DFT results

| compound | space group | system | functional | remark | result |
|---|---|---|---|---|---|
| La-Au-Zn compound LaAu7Zn5 | C2 | neutral Au vacancy defect (next to 9 Au, 1 La and 4 Zn), 26-site supercell | DFT-HSE06 | - | electronic DOS in a window of about ±0.4 eV centered on the Fermi energy 0.334 states/eV per atom |
| Sr3Pd2As3 | Cmcm | - | DFT-HSE06 | - | calculated bandgap 0.00 eV |
| NiSO4 | Cmcm | neutral Ni interstitial, 36-atom cell, from the pure elements | N12 | not the ground state; doubtful: it includes the strain energy of another functional's geometry | defect formation enthalpy ΔH_f 1.52 eV |
| BaSrZrMnO6 | F-43m | - | DFT-HSE06 | not the ground state | calculated bandgap 3.23 eV |
| BaVSn2F8 (barium vanadium tin fluoride) | P-1 | - | DFT-PBEsol | - | total magnetic moment per atom 0.25 μB/atom |
| Pd5Au2Te (palladium gold telluride) | I4/mmm | - | DFT-PBEsol | - | electronic DOS in a window of about ±0.2 eV centered on the Fermi energy 0.670 states/eV per atom; G_VRH 32.98 GPa; Young's modulus (Voigt–Reuss–Hill average) 93.18 GPa; elastic stiffness c11 213.3 GPa; elastic stiffness c12 147.3 GPa; elastic stiffness c13 170.8 GPa |
| La-Au compound LaAu5 | P6/mmm | Zn substitutional on Au (6-fold site), with 10% zinc | DFT-PBEsol | - | electronic DOS in a window of about ±0.4 eV centered on the Fermi energy 0.580 states/eV per atom |
| Ti-Ir-Ga compound TiIr2Ga | P4/mmm | - | DFT (LDA) | - | electronic DOS in a window of about ±0.4 eV centered on the Fermi energy 0.585 states/eV per atom |
| Na2CdSiSe4 | I-4 | (100) surface plane, 13.4 Å thin film | DFT-PBEsol | - | average nearest-neighbor distance 2.463 Å; separation of the film's two opposite outermost atomic planes 12.82 Å; shortest nearest-neighbor distance 2.218 Å |
| In4Ga4Se7Te | P1 | neutral Se vacancy defect (site 7 of 7), supercell size: 32 atoms, reference: pure elements | DFT (LDA) | doubtful: it includes the strain energy of another functional's geometry | defect formation enthalpy ΔH_f 2.54 eV |
| Sr2Pd5P2 | P4/mmm | La substituting for Sr (16-fold site), 1 in 8 | DFT-HSE06 | - | electronic DOS in a window of about ±0.4 eV centered on the Fermi energy 0.261 states/eV per atom |
| KIn2ClBr2 | I4/mmm | - | optB86b-vdW | - | effective mass of electrons 0.31 mₑ |